We ran r²SCAN on Al on Hf's site in HfO2 (Pca21) (net spin 1 μB at charge 0 and 0 μB at charge -1) (remark: the same atoms are lower as another defect; such values missed their lab check) and found that its effective vibrational energy ħΩ of the charge 0 state along the 0/-1 configuration coordinate is 26 meV, its reorganisation energy λ for q = -1, starting at the q = 0 equilibrium geometry is 1.30 eV, its S (q = -1, from the q = 0 geometry) is 34, its effective vibrational energy ħΩ of the charge -1 state along the 0/-1 configuration coordinate is 33 meV and its emission FWHM at 0 K for electron capture in charge state 0 is 0.57 eV. When the complex formed by O at the As position and a H interstitial in zinc-blende GaAs (μ_tot(q = +1) = 1 μB, μ_tot(q = 0) = 0 μB, q = 0 in a metastable atomic configuration) is calculated with DD-r2SCAN (remark: one charge is never the lowest (negative U); it has rearranged away from the named sites; one vibration describes it poorly; such values missed their lab check), the effective vibrational energy ħΩ of the charge +1 state along the +1/0 configuration coordinate is 13 meV, the S (q = 0, from the q = +1 geometry) is 42, the effective vibrational energy ħΩ of the charge 0 state along the +1/0 configuration coordinate is 13 meV and the emission FWHM at 0 K for electron capture in charge state +1 is 0.10 eV.